DFT results

[SevenNet-0 (machine-learned potential)] BRh6Ti2 (Fm-3m), niobium substituting for titanium, sublattice concentration 1/8: substitution energy = 0.5 eV
[DFT-r2SCAN] Ca3LaO12Ti4 (Pm), hafnium substituting for titanium (site 2 of 2), sublattice concentration 1/8 (remark: doubtful: two programs disagree under PBEsol): substitution energy = -0.6 eV
[DFT-r2SCAN] ordered Mg0.875Zn0.125O (Cm), sulfur substituting for oxygen (site 3 of 8), sublattice concentration 1/32 (remark: doubtful): substitution energy = 3.1 eV
[DFT-HSE06] LaYBi2 (R-3m), (11-20) surface, 6.8 Å film (remark: doubtful: it includes the strain energy of another functional's geometry): surface energy = 1.0 J/m2
[DFT-HSE06] Br4Rb (P1) (remark: doubtful: this method may have relaxed the cell to another structure than the given one): calculated widest gap near the Fermi level = 3.310 eV, calculated gap between filled and empty levels = 3.310 eV
[mBEEF] Al2InN4Y (I-4), neutral interstitial oxygen, 40-atom supercell, elemental reference states (remark: doubtful: it includes the strain energy of another functional's geometry): defect formation energy = -0.3 eV
[DFT-r2SCAN] BaO6Br2 (C2/c), (010) surface, 8.1 Å film: ionization energy = 7.4 eV
[GAM] Co6Ru (R-3): density of states within about 0.2 eV of the Fermi level = 1.085 states/eV per atom, spin polarisation near the Fermi level = -71.17 %, largest spin moment on one atom = 1.882 μB